DFT results

DFT-r2SCAN predicts that an O atom (bonded to 1 In and 3 Zn; 3.77 Å from the defect) at an O vacancy (charge +2; the missing O was bonded to 3 In and 1 Zn; nearest metals In at 2.1 Å, Zn at 2.5 Å, In at 2.6 Å, In at 2.6 Å and In at 3.5 Å) in amorphous indium zinc oxide with an atomic In:Zn ratio of 1:1 (remark: not checked against measurements; a learned potential made the glass; includes a lasting rearrangement of the glass; without the cell's charged background, about 0.2 eV higher per unit of positive charge; with the core hole its sign may differ) has an initial-state O 1s binding-energy shift (relative to its element's mean in the defect-free film) of -0.37 eV and an initial-state O 1s binding-energy shift (relative to the same atom without the defect) of -0.44 eV.